compound & system & method & remark & result \\
\hline
gaseous AlCl3(C2H4)⁺ & doublet, in loosely held pieces, cation of: trichloro(ethylene)aluminium & ωB97X-D3(BJ) & DFT may falsely share the charge between the ion's pieces & closest Al-Cl distance 2.028 Å; closest Al-C distance 3.631 Å \\
gaseous AlCl3(SMe2)⁻ & doublet, in loosely held pieces, anion of: trichloro(dimethyl sulfide)aluminium & ωB97X-D3(BJ) & - & closest Al-Cl distance 2.152 Å; d(Al–S) 2.223 Å \\
gaseous AlCl3(NCMe)⁺ & doublet, cation of: (acetonitrile)trichloroaluminium & ωB97X-D3(BJ) & - & minimum Al–Cl distance between central atom and ligand 2.040 Å; max. central atom-ligand distance d(Al-Cl) 2.168 Å; d(Al–N) 1.901 Å; narrowest Cl–Al–Cl angle 76 °; widest Cl–Al–Cl angle 125 °; narrowest Cl–Al–N angle 107 ° \\
gaseous AlCl2(OH)⁻ & doublet, anion of: dichloro(hydroxo)aluminium & ωB97X-D3(BJ) & - & minimum Al–Cl distance between central atom and ligand 2.205 Å; max. central atom-ligand distance d(Al-Cl) 2.224 Å; d(Al–O) 1.754 Å; angle between two Al–Cl bonds 108 °; narrowest Cl–Al–O angle 106 °; widest Cl–Al–O angle 110 ° \\
gaseous AlCl2(StBu)⁻ & doublet, anion of: (tert-butanethiolato)dichloroaluminium & ωB97X-D3(BJ) & - & minimum Al–Cl distance between central atom and ligand 2.192 Å; max. central atom-ligand distance d(Al-Cl) 2.210 Å; d(Al–S) 2.266 Å; angle between two Al–Cl bonds 108 °; narrowest Cl–Al–S angle 102 °; widest Cl–Al–S angle 111 ° \\